At the HSE06 ΔSCF on r²SCAN+rVV10 geometries level, a C atom (in a molecule with no bond to the surface; bonded to 3 H and C; one of 2 alike) of intact adsorbed SiMe3(NEt2) on hydroxylated α-cristobalite SiO2(101) (single silanols, 4.9 OH/nm²) (coverage 0.61 per nm²) (remark: its lab check passed, but had no case like this) shows a C 1s core-electron binding energy (CEBE) from the adsorbate-free substrate's vacuum level on a scale anchored to one measured line of 290.21 eV.